First-principles data

formula, system, functional, remark, initial-state Ga 1s binding-energy shift (relative to its element's mean in the defect-free film) [eV], initial-state Ga 1s binding-energy shift (relative to the same atom without the defect) [eV]
Ga-Zn-O in the amorphous phase (Ga:Zn at. ratio 1:1), "Ga atom (neighbours O at 1.78, 1.82 and 1.85 Å; H at 1.66 Å; nearest metal Zn at 2.75 Å; 1.66 Å from the defect) at an O vacancy holding one H (charge +1; as H on metal; the missing O was bonded to 2 Ga and 1 Zn; nearest metals Ga at 1.8 Å, Ga at 1.9 Å, Zn at 2.6 Å, Zn at 2.9 Å and Ga at 3.3 Å)", r2SCAN, "not checked against measurements; a learned potential made the glass; without the cell's charged background, about 0.2 eV higher per unit of positive charge; with the core hole its sign may differ", -0.01, 0.16
amorphous Ga₂O₃, "Ga atom (bonded to 5 O; 3.93 Å from the defect) at interstitial H (charge -1; as H on metal; nearest metals Ga at 1.7 Å, Ga at 1.9 Å, Ga at 2.8 Å, Ga at 3.2 Å and Ga at 3.3 Å)", r2SCAN, "not checked against measurements; a learned potential made the glass; usually not the lowest form at this charge; without the cell's charged background, about 0.2 eV higher per unit of positive charge; with the core hole its sign may differ", -0.28, -0.40
Ga-Zn-O in the amorphous phase (Ga:Zn at. ratio 5:1), "Ga atom (bonded to 5 O; 3.91 Å from the defect) at an O vacancy with one H 2.2 Å away (charge -1; as H on metal; the missing O was bonded to 2 Ga and 1 Zn; the metals nearest to the vacant site are Ga at 1.6 Å, Ga at 1.7 Å, Zn at 2.4 Å, Ga at 3.0 Å and Ga at 3.1 Å)", r2SCAN, "not checked against measurements; a learned potential made the glass; metals trap two of the electrons; without the cell's charged background, about 0.2 eV higher per unit of positive charge; with the core hole its sign may differ", 0.19, 0.03
amorphous In-Ga oxide (In:Ga = 1:5), "Ga atom (bonded to 5 O; 3.97 Å from the defect) at an O vacancy (charge +2; the missing O was bonded to 1 In and 2 Ga; nearest metals Ga at 2.2 Å, In at 2.3 Å, Ga at 2.7 Å, Ga at 2.9 Å and Ga at 3.3 Å)", r2SCAN, "not checked against measurements; a learned potential made the glass; without the cell's charged background, about 0.2 eV higher per unit of positive charge; with the core hole its sign may differ", 0.11, 0.14
amorphous oxide with a metal composition of In:Ga:Zn = 1:4:1, "Ga atom (bonded to 5 O; 2.83 Å from the defect) at interstitial H (charge +1; as a hydroxyl; nearest metals Zn at 2.5 Å, Ga at 2.6 Å, In at 2.6 Å, Ga at 2.8 Å and Ga at 2.8 Å)", r2SCAN, "not checked against measurements; a learned potential made the glass; includes a lasting rearrangement of the glass; without the cell's charged background, about 0.2 eV higher per unit of positive charge; with the core hole its sign may differ", -0.32, -0.19
amorphous In-Ga oxide (In:Ga = 2:1), "Ga atom (bonded to 5 O; 2.91 Å from the defect) at interstitial H (charge -1; as H on metal; nearest metals Ga at 1.8 Å, In at 1.9 Å, Ga at 2.5 Å, Ga at 2.9 Å and Ga at 3.1 Å)", r2SCAN, "not checked against measurements; a learned potential made the glass; usually not the lowest form at this charge; without the cell's charged background, about 0.2 eV higher per unit of positive charge; with the core hole its sign may differ", 0.39, 0.14
amorphous Ga-Zn oxide (Ga:Zn = 1:5), "Ga atom (bonded to 5 O; 2.75 Å from the defect) at an O vacancy holding two H (charge +2; as one H on metal and a hydroxyl; the missing O was bonded to 4 Zn; nearest metals Zn at 1.9 Å, Zn at 2.0 Å, Zn at 2.4 Å, Zn at 2.7 Å and Zn at 3.5 Å)", r2SCAN, "not checked against measurements; a learned potential made the glass; without the cell's charged background, about 0.2 eV higher per unit of positive charge; with the core hole its sign may differ", 0.22, 0.00
In-Ga-O in the amorphous phase (In:Ga at. ratio 1:2), "Ga atom (bonded to 5 O; 3.92 Å from the defect) at an O vacancy (charge 0; the missing O was bonded to 2 In and 1 Ga; nearest metals In at 1.8 Å, Ga at 1.8 Å, In at 2.5 Å, Ga at 3.6 Å and Ga at 3.6 Å)", r2SCAN, not checked against measurements; a learned potential made the glass; with the core hole its sign may differ, 0.11, 0.01
Ga-Zn-O in the amorphous phase (Ga:Zn at. ratio 2:1), "Ga atom (bonded to 4 O; 3.58 Å from the defect) at an O vacancy holding two H (charge +2; as one H on metal and a hydroxyl; the missing O was bonded to 2 Ga and 1 Zn; nearest metals Zn at 1.7 Å, Ga at 1.8 Å, Ga at 3.1 Å, Ga at 3.3 Å and Ga at 3.3 Å)", r2SCAN, "not checked against measurements; a learned potential made the glass; includes a lasting rearrangement of the glass; without the cell's charged background, about 0.2 eV higher per unit of positive charge; with the core hole its sign may differ", -0.26, -0.16
InGaZnO₄ quenched into the amorphous state at 270 K ps⁻¹, "Ga atom (with a share of the trapped electrons; neighbours O at 1.85 and 1.87 Å; H at 1.68 Å; nearest metal In at 2.62 Å; 1.59 Å from the defect) at an O vacancy with one H 2.7 Å away (charge -1; as H on metal; the missing O was bonded to 1 In, 1 Ga and 1 Zn; the metals nearest to the vacant site are In at 1.3 Å, Ga at 1.6 Å, Zn at 2.7 Å, In at 3.1 Å and Ga at 3.4 Å)", r2SCAN, "not checked against measurements; a learned potential made the glass; metals trap two of the electrons, and in HSE06 such forms are almost never as stable as charge +1; without the cell's charged background, about 0.2 eV higher per unit of positive charge; with the core hole its sign may differ", 0.40, 0.56
Ga-Zn-O in the amorphous phase (Ga:Zn at. ratio 1:2), "Ga atom (bonded to 5 O; 3.77 Å from the defect) at an O vacancy with one H 2.6 Å away (charge -1; as H on metal; the missing O was bonded to 4 Zn; the metals nearest to the vacant site are Zn at 1.5 Å, Zn at 1.6 Å, Zn at 1.8 Å, Zn at 2.1 Å and Zn at 3.5 Å)", r2SCAN, "not checked against measurements; a learned potential made the glass; metals trap two of the electrons, and in HSE06 such forms are almost never as stable as charge +1; without the cell's charged background, about 0.2 eV higher per unit of positive charge; with the core hole its sign may differ", 0.12, -0.06
In-Ga-O in the amorphous phase (In:Ga at. ratio 3:1), "Ga atom (bonded to 5 O; 2.55 Å from the defect) at interstitial H (charge -1; as a hydroxyl; nearest metals In at 2.4 Å, Ga at 2.6 Å, In at 2.6 Å, In at 2.7 Å and In at 2.8 Å)", r2SCAN, "not checked against measurements; a learned potential made the glass; it may ionize in a larger cell; metals trap two of the electrons, and in HSE06 such forms are almost never as stable as charge +1; without the cell's charged background, about 0.2 eV higher per unit of positive charge; with the core hole its sign may differ", 0.00, 0.09
amorphous In-Ga oxide (In:Ga = 1:1), "Ga atom (bonded to 5 O; 3.70 Å from the defect) at an O vacancy holding two H (charge 0; as two H on metals; the missing O was bonded to 3 Ga; nearest metals Ga at 1.6 Å, Ga at 2.1 Å, Ga at 2.4 Å, In at 3.3 Å and Ga at 3.4 Å)", r2SCAN, not checked against measurements; a learned potential made the glass; includes a lasting rearrangement of the glass; with the core hole its sign may differ, 0.00, 0.24
amorphous oxide with a metal composition of In:Ga:Zn = 3:2:1, "Ga atom (bonded to 4 O; 3.12 Å from the defect) at an O vacancy with one H 3.5 Å away (charge -1; as H on metal; the missing O was bonded to 1 Ga and 3 Zn; the metals nearest to the vacant site are Zn at 1.5 Å, Ga at 1.7 Å, Zn at 2.0 Å, In at 3.3 Å and Ga at 3.5 Å)", r2SCAN, "not checked against measurements; a learned potential made the glass; metals trap two of the electrons, and in HSE06 such forms are almost never as stable as charge +1; without the cell's charged background, about 0.2 eV higher per unit of positive charge; with the core hole its sign may differ", -0.49, -0.21
amorphous oxide with a metal composition of In:Ga:Zn = 1:2:1, "Ga atom (with a share of the trapped electrons; neighbours O at 1.88, 1.97 and 2.03 Å; nearest metal Zn at 2.71 Å; 1.57 Å from the defect) at an O vacancy (charge 0; the missing O was bonded to 1 In, 1 Ga and 1 Zn; nearest metals Ga at 1.6 Å, Zn at 1.8 Å, In at 2.5 Å, Zn at 3.2 Å and Ga at 3.3 Å)", r2SCAN, not checked against measurements; a learned potential made the glass; with the core hole its sign may differ, 0.21, 0.07
amorphous oxide with a metal composition of In:Ga:Zn = 2:3:1, "Ga atom (bonded to 4 O; 2.28 Å from the defect) at an O vacancy holding one H (charge -1; as H on metal; the missing O was bonded to 2 In and 1 Ga; nearest metals In at 1.6 Å, Ga at 2.4 Å, In at 2.4 Å, Ga at 2.8 Å and Zn at 3.1 Å)", r2SCAN, "not checked against measurements; a learned potential made the glass; metals trap two of the electrons, and in HSE06 such forms are almost never as stable as charge +1; without the cell's charged background, about 0.2 eV higher per unit of positive charge; with the core hole its sign may differ", -0.12, -0.06
amorphous oxide with a metal composition of In:Ga:Zn = 2:1:2, "Ga atom (bonded to 4 O; to 5 O without the defect; 3.29 Å from the defect) at interstitial H (charge -1; as a hydroxyl; nearest metals Zn at 2.3 Å, Zn at 2.4 Å, In at 2.4 Å, Zn at 2.5 Å and Ga at 3.3 Å)", r2SCAN, "not checked against measurements; a learned potential made the glass; it may ionize in a larger cell; metals trap two of the electrons, and in HSE06 such forms are almost never as stable as charge +1; without the cell's charged background, about 0.2 eV higher per unit of positive charge; with the core hole its sign may differ", 0.23, 0.30